Calculated properties

crystal	system	method	remark	shortest O–Ti bond length [angstrom]	longest O–Ti bond [angstrom]	r(O_surf–Ti_ads) [angstrom]
hydroxylated anatase TiO2(001), with 4.7 terminal OH per nm²	surface O atom (bonded to 2 Ti, and to Ti of the adsorbate; 1.0 Å below the adsorbate-free surface's top heavy atom) beside the adsorbed product of the step O-TiCl3* + H2O → O-TiCl2(OH)* + HCl (earlier: TiCl4 binds at O-H and loses Cl as HCl), coverage 0.78 per nm²	r2SCAN+rVV10	the real surface's full reconstruction is left out; the product may have lower forms	2.17	2.24	1.80